DFT results

We ran HISS on interstitial H in HfO2 (Pca21) (net spin 0 μB at charge +1 and 1 μB at charge 0) (remark: one charge is never the lowest (negative U); this method missed its lab check) and found that its transition level above valence band (+1/0) is 6.27 eV and its transition level below conduction band (+1/0) is 0.70 eV. When an iron interstitial in α-Ga2O3 is calculated with r2SCAN with HSE06 band edges (remark: a lower state may be missing; less sure for a partly filled d or f shell; the host's gap may be too narrow), the transition level above valence band (+2/+1) is 4.28 eV and the transition level below conduction band (+2/+1) is 0.35 eV. We ran DD-r2SCAN on a native nitrogen interstitial in β-Si3N4 (spin magnetic moments of 1 and 0 μB in charge states -2 and -3, respectively, metastable in charge state -2) (remark: one charge is never the lowest (negative U); an unsure charge correction) and found that its transition level above valence band (-2/-3) is 2.67 eV and its transition level below conduction band (-2/-3) is 4.28 eV. When a copper interstitial in triclinic HfZrO4 (P-1, No. 2) (alloy with ordered site occupancies) is calculated with DD-RSH-CAM (remark: a lower state may be missing; less sure for a partly filled d or f shell; this method missed its lab check), the transition level above valence band (+3/+2) is 0.62 eV, the transition level below conduction band (+3/+2) is 5.90 eV, the transition level above valence band (+2/+1) is 3.85 eV, the transition level below conduction band (+2/+1) is 2.67 eV, the transition level above valence band (+1/-1) is 5.54 eV and the transition level below conduction band (+1/-1) is 0.98 eV. When copper replacing lithium in ferroelectric LiTaO3 is calculated with HSE06 (remark: less sure for a partly filled d or f shell; the carriers may be the host's own; a charge may not be stable; the host's gap is unsure; this method missed its lab check), the transition level above valence band (+4/+2) is 0.33 eV and the transition level below conduction band (+4/+2) is 5.15 eV. We ran DD-r2SCAN on Au on Si's site in α-quartz SiO2 (P3221) (net spin 2 μB at charge +1 and 1 μB at charge 0) and found that its transition level above valence band (+1/0) is 2.30 eV and its transition level below conduction band (+1/0) is 8.28 eV. When the carbon–carbon complex (C_O–C_O) in monoclinic ZrO2 (P21/c, No. 14) (global-minimum configuration found for each charge state) is calculated with r²SCAN (remark: not checked against measurements), the transition level above valence band (+2/+1) is 2.75 eV, the pressure coefficient of the transition level's height above the valence band (+2/+1) is -2 meV/GPa and the pressure coefficient of the transition level's depth below the conduction band (+2/+1) is 3 meV/GPa. We ran r2SCAN+rVV10 + spin-orbit coupling on Ge-for-S substitution in a freestanding 2H-phase MoS2 monolayer (remark: such values missed their lab check) and found that its transition level above valence band (+1/0) is -0.07 eV, its transition level below conduction band (+1/0) is 1.80 eV, its transition level relative to the vacuum level (+1/0) is -6.19 eV, its transition level above valence band (0/-1) is 1.02 eV, its transition level below conduction band (0/-1) is 0.71 eV and its transition level relative to the vacuum level (0/-1) is -5.11 eV.